Calculated properties

formula & method & W_sep [J/m^2] & shortest nearest-neighbor distance across the interface [angstrom] & interface dipole (ID) [eV] \\
\hline
Li₃P(0001) on HfO₂(010) (Pbca) & r2SCAN+rVV10 & 1.11 & 1.75 & -1.42 \\